Sr4SnO6 (R-3c), Bi atom occupying a Sn lattice site, 1/4 substitution; HSE06; ΔE_sub: 3.3 eV